DFT results

We ran DFT (r2SCAN) on Pd5AuAl6 in P2/m and found that its a-axis lattice constant is 4.363 Å, its b lattice parameter is 6.082 Å and its lattice parameter c is 6.884 Å.

When a neutral cobalt-on-sulfur antisite in CoTeS2 in R-3m (28-atom supercell, elemental reference states) is calculated with PET-OMat-S (machine-learned potential), the E_f is 2.01 eV.